Simulation summary

Task: estimate the DFT-HSE06 result for LaGaSb₂ (space group C222₁).
Answer: computed band gap with SOC 0.00 eV